Simulation summary

clean tungsten (110) surface, reaction TaCl5 → TaCl4* + Cl* at a full inhibitor layer of aniline (bound by aniline → C6H6N* + ½ H2; 2.7 per nm²), surface cell area 1.48 nm²; r2SCAN+rVV10 (remark: not checked against measurements; an unconfirmed saddle); ΔE‡ relative to the separated reactants: -1.23 eV; reaction barrier from the adsorbed state: 0.09 eV; transition-state destabilization by the inhibitor (positive if raised), inhibited minus uninhibited surface at their respective best sites: 3.27 eV
TiN(100) (clean surface), reaction C4H7O* + H2O → butanal + OH* at a full inhibitor layer of butanal (bound by butanal → C4H7O* + ½ H2; 5.6 per nm²), surface cell area 1.78 nm²; optB88-vdW//r2SCAN+rVV10 (remark: r2SCAN+rVV10 missed its lab check on layers' densities and losses); ΔE‡ relative to the separated reactants: -0.38 eV; ΔE_rxn (separated reactants → separated products, surface annealed): -0.11 eV
amorphous HfO2 with 6.7 OH per nm², reaction Hf(NMe2)4 → HfC8H24N4(H)* (in which the surface's O-H bond parts, with what it took from the surface in brackets; Hf(NMe2)4 = tetrakis(dimethylamido)hafnium) at a full inhibitor layer of 1,2-ethanedithiol (bound by ethanedithiol + OH* → C2H5S2* + H2O; 3.3 per nm²), 1.19 nm² cell; optB88-vdW//r2SCAN+rVV10 (remark: not checked against measurements; one patch of a glass that a learned potential made); ΔE‡ relative to the separated reactants: -0.54 eV; reaction barrier from the adsorbed state: 0.51 eV
clean ruthenium (0001) surface, reaction HfCp2Me2 → C12H15Hf* + H* (by C-H scission; HfCp2Me2 = bis(cyclopentadienyl)dimethylhafnium) at a full inhibitor layer of (dimethylamino)trimethylsilane (bound by SiMe3(NMe2) → SiC5H14N* + ½ H2; 1.9 per nm²), less one molecule per cell,, surface cell area 1.57 nm²; r2SCAN+rVV10 (remark: not checked against measurements; an unconfirmed saddle; the inhibitors move aside, over an unknown barrier); ΔE‡ relative to the separated reactants: -1.31 eV; reaction barrier from the adsorbed state: 0.31 eV; transition-state destabilization by the inhibitor (positive if raised), inhibited minus uninhibited surface at their respective best sites: 0.07 eV